Simulation summary

Compound; Symmetry; Method; Cell volume per atom [A^3/atom]
BaCu2P2; I4/mmm, tetragonal; r2SCAN meta-GGA; 18.0
ordered Mg0.75Hg0.25O; Pmn2_1, orthorhombic; r2SCAN meta-GGA; 13.1